compound  space group  method  D_calc [g/cm3]  E_hull (compound itself excluded from the hull) [meV/atom]
ZnFeCrO4  Imma  r2SCAN+U  5.34  0